Calculated properties

hexagonal ordered Ta0.5Nb0.5P in P-6m2 by PET-OMat-S (machine-learned potential) => elastic constant C44 184.1 GPa, Poisson's ratio (Hill average) 0.242, longitudinal speed of sound in a polycrystal 6.384 km/s, transverse speed of sound in a polycrystal 3.726 km/s, elastic Debye temperature 487.5 K
tetragonal SnHfSr2O6 in P4/mmm, at a pressure of 2 GPa by HSE06@PBE => theoretical band gap 4.65 eV